Calculated properties

| compound | space group | theory | remark | result |
|---|---|---|---|---|
| TaNbPd2 | P4mm | DFT (PBEsol) | - | B0 216 GPa |
| HfPbS3Te | P3m1 | rev-vdW-DF2 | - | average DOS within approximately ±0.2 eV of the Fermi level 0.391 states/eV per atom |
| Cu2InAlTe2Se2 | #1 | optB88-vdW | doubtful: it includes the strain energy of another functional's geometry | ΔHf -0.4 eV per atom |
| Hf3C | #71 | MACE-MPA-0 (machine-learned potential) | - | volume 18 Å³/atom |